First-principles data

## lanthanum-doped c-SrTiO3 (Pm-3m) (La on 12.5% of Sr sites, 2.1×10²¹ La atoms per cm³), neutral dopants arranged periodically, fixed undoped r2SCAN cell, without spin-orbit interaction
TASK on r²SCAN geometries results
remark: not checked against measurements; forms that distort the whole host were lower
mean energy of the La f level in the conduction band (above the valence band edge): 5.48 eV
bottom of the La f level in the conduction band (above the valence band edge): 5.20 eV
top of the La f level in the conduction band (above the valence band edge): 5.61 eV
filling of the La f level in the conduction band: 0.0 %
share on La of the La f level in the conduction band: 82 %